Calculated properties

Compound  Symmetry  Case  Method  Remark  Result
Mg2Zn3Ga4  Fmmm  (110) facet, film thickness 6.6 Å  DFT-r2SCAN  doubtful: the cells may differ in a second way, such as a distortion that only some of them made, so their differences needn't come from the stated change  WF 4.17 eV
IrCu8  I4/mmm  C(i)× center, supercell of 27 atoms, under iridium-rich conditions  DFT-r2SCAN  -  ΔEf 0.79 eV
AcZn2VN4  I-42m  (100) facet, film thickness 5.3 Å  DFT-HSE06  -  average nearest-neighbor distance 1.943 angstrom; height difference between the highest and lowest nuclei in the film 4.574 angstrom; shortest interatomic distance 1.763 angstrom
V2Se3  -  v(Se)× center (site 1 of 3) in a sheet, 30-atom supercell  DFT (LDA)  -  computed highest occupied to lowest unoccupied eigenvalue gap 0.028 eV